Simulation summary

DFT (r2SCAN) run on (100)-oriented orthorhombic ordered Si₀.₅Sn₀.₅ surface [#53], 6.3 Å film, hydrogen-capped finished: computed lowest direct band-gap energy E_dir = 1.296 eV
HSE12 run on Ag2CdGeS4 [I-42m], (100) surface, 13.9 Å film finished: computed lowest direct band-gap energy E_dir = 2.139 eV [measured: bulk Ag2CdGeS4 (orthorhombic, Pna2_1, Pna21): band gap 2.32 eV]
hybrid DFT (HSE06) run on (100)-oriented orthorhombic KAuSe surface [#63], 9.7 Å film finished: computed lowest direct band-gap energy E_dir = 2.570 eV
hybrid DFT (HSE06) run on (001)-oriented tetragonal lanthanum vanadate surface [#88], 14.8 Å film finished: computed lowest direct band-gap energy E_dir = 4.624 eV